SrCa₄Au₂ intermetallic, film, in (001) orientation,, about 8 Å thick (on the ordered crystal's own axes), with Y for the outermost Ca; HSE; calculated E_gap: 0.0 eV
VPt₇ intermetallic in I4/mmm, No. 139, (100) surface, 9.7 Å film; r²SCAN; surface formation energy: 2.2 J/m^2